Computed values

| formula | space group | theory | real part of the dielectric constant at a wavelength of 633 nm | Im(ε) at 633 nm |
|---|---|---|---|---|
| TbAl2Si2 | No. 164 | r2SCAN | 6.7 | 15 |
| BaCuAgSn2 | No. 119 | r2SCAN | 1.8 | 14 |
| SrPt2In2 | No. 139 | r2SCAN | -6.6 | 9.0 |
| Hf3InP | No. 63 | r2SCAN | 3.3 | 18 |